DFT results

crystal & symmetry & theory & calculated band gap [eV] \\
\hline
GaSb$_{2}$O$_{4}$Br & P4/mmm, No. 123 & M11 & 7.0 \\
Ca$_{3}$SnSe$_{4}$ (calcium tin selenide) & P4/mmm, No. 123 & HSE06 & 0.7 \\